First-principles data

Within r2SCAN+rVV10, orthorhombic RuCo2CuRh2Al6 (Pmm2) is found to have a mean density of states in a window of roughly ±0.4 eV centred on E_F of 0.359 states/eV per atom.
Within HSE12, orthorhombic UTcC2 (Pnma) (+3% shear strain between [001] and [100]) is found to have a mean density of states in a window of roughly ±0.4 eV centred on E_F of 0.553 states/eV per atom.
Within SOGGA, TiNb2WCo2 (I4mm) (-1.5% biaxial strain in the (001) plane) is found to have a mean density of states in a window of roughly ±0.4 eV centred on E_F of 1.118 states/eV per atom.
Within DFT-HSE06, hexagonal Ba5As3 (P6_3/mcm) (+4.5% biaxial strain in the (0001) plane, other dimensions held) is found to have a mean density of states in a window of roughly ±0.4 eV centred on E_F of 0.303 states/eV per atom.
hexagonal ZrMn6GaSi5 (P-6m2) was studied in DFT-HSE06, where its mean density of states in a window of roughly ±0.4 eV centred on E_F equals 0.316 states/eV per atom, its spin polarisation near the Fermi level equals -11.04 % and its largest atomic spin magnetic moment equals 3.870 μ_B.
Within DFT-r2SCAN, Ca7Bi3O2 (I4/mmm) is found to have a mean density of states in a window of roughly ±0.4 eV centred on E_F of 0.387 states/eV per atom, a Voigt–Reuss–Hill shear modulus of 24.31 GPa, a VRH Young's modulus of 61.62 GPa, an elastic stiffness constant C11 of 91.93 GPa, an elastic stiffness constant C12 of 33.86 GPa and an elastic stiffness constant C13 of 37.58 GPa.
Within DFT-HSE06, Ba3RuFe2S9 (P-3m1) is found to have a mean density of states in a window of roughly ±0.4 eV centred on E_F of 0.298 states/eV per atom, a spin polarisation near the Fermi level of -44.35 % and a largest atomic spin magnetic moment of 3.937 μ_B.
Within HISS, orthorhombic ZrPd6Ga (Cmmm) (P4/mmm order) is found to have a mean density of states in a window of roughly ±0.4 eV centred on E_F of 0.167 states/eV per atom.
Within BLYP, HT-TiPtGe (Pnma) (-0.75% biaxial strain in the (001) plane) (remark: doubtful: the average over energy may be far from the value at the Fermi level itself, and can even change the other way) is found to have a mean density of states in a window of roughly ±0.4 eV centred on E_F of 0.477 states/eV per atom.
Within r2SCAN+rVV10, orthorhombic RuW3Ni2Ag2Al8 (Fmmm) (on the lattice of RuW3Ni2Cu2Al8) is found to have a mean density of states in a window of roughly ±0.4 eV centred on E_F of 0.409 states/eV per atom.
monoclinic Ir4Mn (C2/m) (at 8 GPa) was studied in BEEF-vdW, where its mean density of states in a window of roughly ±0.4 eV centred on E_F equals 0.931 states/eV per atom and its largest atomic spin magnetic moment equals 2.265 μ_B.
Within DFT-r2SCAN, trigonal MoWAl10 (P312) is found to have a mean density of states in a window of roughly ±0.4 eV centred on E_F of 0.177 states/eV per atom, a Voigt–Reuss–Hill shear modulus of 108.1 GPa, a VRH Young's modulus of 256.6 GPa, an elastic stiffness constant C11 of 264.2 GPa, an elastic stiffness constant C12 of 71.93 GPa and an elastic stiffness constant C13 of 62.91 GPa.
Within r2SCAN+rVV10, orthorhombic Sc2Pd2Ge3 (Cmcm) (on the lattice of Sc2Ni2Ge3) is found to have a mean density of states in a window of roughly ±0.4 eV centred on E_F of 0.386 states/eV per atom.
Ba2Cu2BiAs (P-6m2) (at 1.5 GPa) was studied in DFT (LDA), where its mean density of states in a window of roughly ±0.4 eV centred on E_F equals 0.235 states/eV per atom.
Within DFT-PBEsol, cubic Mo2RuNiSi2 (F-43m) is found to have a mean density of states in a window of roughly ±0.4 eV centred on E_F of 0.901 states/eV per atom, a spin polarisation near the Fermi level of 7.55 %, a largest atomic spin magnetic moment of 0.471 μ_B and an E − E(R3m ordering) of -0.602 meV atom⁻¹.
Zr4Cu3Ni5Sn4 (P-43m) was studied in DFT-r2SCAN, where its mean density of states in a window of roughly ±0.4 eV centred on E_F equals 0.332 states/eV per atom.